Computed values

When the (001) Fe2DySiC surface (Cmcm, no. 63) is calculated with DFT-r2SCAN, the surface energy is 2.44 J/m².
We ran r2SCAN+rVV10 on PrBi (Fm-3m) and found that its bulk modulus is 56 GPa.
We ran r2SCAN+rVV10 on BaTeS3 (Pnma, no. 62) and found that its net magnetic moment is 0.00 μB per atom.
We ran DFT-r2SCAN on Zn3Fe2 (I4/mmm, no. 139) and found that its density is 7.96 g/cm³, its energy above competing phases is 16 meV/atom, its cohesive energy is 2.76 eV/atom and its states at Fermi level is 0.39 per eV per atom.
We ran DFT-r2SCAN on the (131) PtCeSi2 surface (Cmcm, no. 63) and found that its surface energy is 1.29 J/m².
When the (010) Sn2U surface (Cmmm, no. 65) is calculated with DFT-r2SCAN, the work function is 3.71 eV.
We ran DFT-r2SCAN on Ru6Sc5Np (Cmmm, no. 65) (remark: the magnetic order is undecided) and found that its largest atomic moment is 2.24 μB, its magnetisation is 0.10 T and its size of the spin polarisation at Fermi level is 19 %.
We ran r2SCAN+rVV10 on BiIn3S6 (P21/m) and found that its formation energy is -0.67 eV per atom.
We ran r2SCAN+rVV10 on LaGeS3 (P21/c, no. 14) and found that its shear modulus is 24 GPa and its Young's modulus is 63 GPa.
When CuScS2 (P3m1) is calculated with DFT-PBEsol, the net magnetic moment is 0.00 μB per atom.
When VTeSe (R3m, no. 160) is calculated with r2SCAN+rVV10, the volume is 23.0 Å³ per atom.
We ran DFT-r2SCAN on the (114) Cu9SbAs2S12 surface (I-42m, no. 121) and found that its surface energy is 0.36 J/m².